Calculated properties

compound; symmetry; system; functional; remark; result
ScZr₄Co₅; P4/mmm; (101)-oriented surface, 9.2 Å thick film; PBEsol+DMFT; -; "largest persistent d-electron local moment in the paramagnet 0.802 μ_B; largest instantaneous d-shell moment m_inst 1.570 μ_B; quasiparticle mass enhancement 1.942"
Sr₃Cu₂O₅; Immm; fluorine-for-oxygen substitution (site 2 of 3), sublattice concentration 1/25; SevenNet-0 (machine-learned potential); -; energy of substitution -1.8 eV
chalcopyrite ZnGeAs₂; I4̄2d; rhodium-for-zinc substitution, sublattice concentration 1/8; DFT-HSE06; doubtful: it includes the strain energy of another functional's geometry; energy of substitution 1.1 eV
Y₃ScO₆; R3̄; gold-for-scandium substitution (site 1 of 2), sublattice concentration 1/4; DFT-HSE06; -; "theoretical energy gap between occupied and unoccupied states 2.417 eV; total spin magnetic moment of the cell 2 μ_B; largest atomic spin magnetic moment 0.944 μ_B"
Sc₂IrCrO₈; Cmmm; neutral scandium vacancy, supercell size: 24 atoms; DFT-PBEsol; -; "density of electronic states g(E) within roughly 0.4 eV on either side of the Fermi level 0.412 states/eV per atom; spin polarization near the Fermi level -3.42 %; total spin magnetic moment of the cell 1.006 μ_B; largest atomic spin magnetic moment 0.866 μ_B"
TiRhP; F4̄3m; -; DFT-PBEsol; -; K_0 189 GPa
Ag₂CuPTe₄; I4̄; neutral krypton interstitial, supercell size: 32 atoms; DFT-r2SCAN; doubtful: a reported test of magnetic order or of stability may not show what is said of it; greatest distance moved by any host atom 2.260 Å
Co₃Te₄; R3̄m; neutral tellurium vacancy (site 2 of 2), supercell size: 28 atoms; DFT-HSE06; -; "total spin magnetic moment of the cell 15.19 μ_B; largest atomic spin magnetic moment 2.150 μ_B"
ordered PbSe₀.₅Te₀.₅; I4₁/amd; (110)-oriented surface, 8.9 Å thick film; HISS; -; CBM depth below vacuum 3.6 eV
In4GaP2As3; C2; Cd substituting for In (next to 3 As and 1 P), 1 in 12; DFT-HSE06; -; "theoretical largest energy gap near the Fermi level 0.871 eV; theoretical energy gap between occupied and unoccupied states 0.000 eV"
AgCu₉; C2/m; (010)-oriented surface, 5.4 Å thick film; DFT-r2SCAN; -; "⟨d_NN⟩ 2.491 Å; slab thickness between the outermost nuclei 3.984 Å; minimum nearest-neighbour distance 2.440 Å"
NpPt₃; P6₃/mmc; neutral neptunium vacancy (site 1 of 2), 32-atom supercell, Np-rich conditions; PBEsol+D3(BJ)-ATM; doubtful: it includes the strain energy of another functional's geometry; formation energy E_f 3.8 eV
ScZr₇; Immm; (010)-oriented surface, 9.8 Å thick film; HISS; -; work function Φ 3.4 eV
ordered In₀.₂₅Al₀.₇₅P; P4̄m2; neutral native phosphorus interstitial, 64-atom cell, μ_i = μ_i(pure element); DFT-r2SCAN; -; formation energy E_f 3.7 eV
SrCa₃Hf₄O₁₂; Pm; indium-for-calcium substitution (site 2 of 3), sublattice concentration 1/6; r2SCAN+rVV10; -; "total spin magnetic moment of the cell 1 μ_B; largest atomic spin magnetic moment 0.229 μ_B"
Co₅Al; P6̄2m; (101̄0)-oriented surface, 11.2 Å thick film; EAM (force field); -; surface formation energy 2.3 J/m^2